DFT results

| formula | space group | functional | result |
|---|---|---|---|
| Fe3Al2Si3 | P-1, no. 2 | r2SCAN | rms displacement along one axis (Al, 0 K) 4.9 pm; rms displacement along one axis (Al, 300 K) 7.3 pm; rms displacement along one axis (Si, 0 K) 4.5 pm; rms displacement along one axis (Si, 300 K) 6.3 pm; rms displacement along one axis (Fe, 0 K) 3.5 pm; rms displacement along one axis (Fe, 300 K) 5.2 pm |
| BaSrTi2O6 | I4mm | r2SCAN | rms displacement along one axis (O, 0 K) 5.9 pm; rms displacement along one axis (O, 300 K) 8.4 pm; rms displacement along one axis (Ti, 0 K) 3.9 pm; rms displacement along one axis (Ti, 300 K) 6.7 pm; rms displacement along one axis (Sr, 0 K) 4.3 pm; rms displacement along one axis (Sr, 300 K) 9.1 pm |
| NdTm3S6 | P2_1/m, no. 11 | r2SCAN | rms displacement along one axis (S, 0 K) 5.0 pm; rms displacement along one axis (S, 300 K) 8.7 pm; rms displacement along one axis (Nd, 0 K) 3.5 pm; rms displacement along one axis (Nd, 300 K) 8.2 pm; rms displacement along one axis (Tm, 0 K) 3.4 pm; rms displacement along one axis (Tm, 300 K) 8.6 pm |